Computed values

TiSiGeNbO8 (I-4m2) by MACE-MPA-0 (machine-learned potential) -> energy of formation -2.54 eV per atom
ordered Ti₀.₅Zr₀.₅SSe (P3̄m1) by optB88-vdW (remark: doubtful: it includes the strain energy of another functional's geometry) -> energy of formation -1.48 eV per atom
In₂Al₄P₃As₃ (Cm) by r2SCAN -> energy of formation -0.57 eV per atom
ZrSSe (P3m1) by PBE+D3(BJ) -> energy of formation -1.51 eV per atom
BaSnHf₂O₆ (P4/mmm) by PBEsol -> energy of formation -2.91 eV per atom
Ba₂Ti₂O₅S (Pmm2) by WC (remark: doubtful: it includes the strain energy of another functional's geometry) -> energy of formation -2.77 eV per atom
Pb₂ZrSnO₆ (P4/mmm) by SCAN (remark: doubtful: it includes the strain energy of another functional's geometry) -> energy of formation -2.12 eV per atom
ScLuAl2O6 (P21/c) by r2SCAN -> energy of formation -3.40 eV per atom
zinc-blende VN (F-43m) by TPSS -> energy of formation -0.81 eV per atom [experiment: VN (face centred cubic, Fm-3m): formation enthalpy = -218 kJ/mol]
CaIrSi₃ (I4mm) by PBE -> energy of formation -0.57 eV per atom
NaBiSTe (Pmm2) by PET-OMAD-S (machine-learned potential) -> energy of formation -0.51 eV per atom
Zn₃Se₂Te (P3̄m1) by PET-OMat-S (machine-learned potential) -> energy of formation -0.32 eV per atom
HfSi₄C₅ (R3m) by LAK (remark: doubtful: it includes the strain energy of another functional's geometry) -> energy of formation -0.18 eV per atom
Sn₂Pb₃SSe₄ (Cm) by SCAN (remark: doubtful: it includes the strain energy of another functional's geometry) -> energy of formation -0.49 eV per atom
ScVTe4 (P-6m2) by LDA (remark: doubtful: it includes the strain energy of another functional's geometry) -> energy of formation -0.54 eV per atom
Ge₁₁Si (Cm) by SevenNet-0 (machine-learned potential) -> energy of formation -0.01 eV per atom
cubic trivanadium silicide by MACE-MPA-0 (machine-learned potential) -> energy of formation -0.46 eV per atom [experiment: formation enthalpy = -154.9 kJ/mol (cubic)]
CrN (P-6m2) by PBE -> energy of formation -0.49 eV per atom [experiment: CrN (Fm-3m): formation enthalpy = -117.2 kJ/mol (298 K)]
Ge2Si (I4/mmm) by LDA -> energy of formation 0.37 eV per atom
In6PAs2Sb3 (Pm) by PBEsol -> energy of formation -0.11 eV per atom
InTaO₄ (indium orthotantalate) (Cmmm) by PBE -> energy of formation -2.29 eV per atom
GeBiInSe₄ (I4̄m2) by PBE -> energy of formation -0.25 eV per atom
Fe4GeSi3 (R3) by MACE-MPA-0 (machine-learned potential) -> energy of formation -0.39 eV per atom
CoTiAl (F4̄3m) by r2SCAN -> energy of formation 0.51 eV per atom